Simulation summary

FRb₃Te (space group No. 221)
functional: HSE06 hybrid DFT
theoretical electronic band gap: 2.97 eV

Cu₂GeHgS₃Te (space group No. 8)
functional: DFT (PBEsol)
remark: doubtful: the gap is so narrow that the bands may be crossed or inverted
theoretical electronic band gap: 0.02 eV

AsB₄P₃ (space group No. 121)
functional: DFT-LDA
theoretical electronic band gap: 1.13 eV

Mg₂Se₄Si (space group No. 227)
functional: CAM-B3LYP
theoretical electronic band gap: 3.78 eV

lanthanum lutetium oxide (112̄0) (space group No. 156), 5.6 Å film
functional: SCAN
theoretical electronic band gap: 2.94 eV
lab value: bulk LaLuO3 (perovskite, Pnma): optical gap = 5.6 eV

ordered Hf₀.₅Ti₀.₅S₂ (space group No. 12), atomically thin sheet, 2 layers
functional: HISS
theoretical electronic band gap: 1.60 eV

NbZr₂ (space group No. 129)
functional: HSE06 hybrid DFT
theoretical electronic band gap: 0.00 eV

MgV4GaC2 (space group P-6m2), (11-20) surface, 7.3 Å film
functional: HSEsol
theoretical electronic band gap: 0.00 eV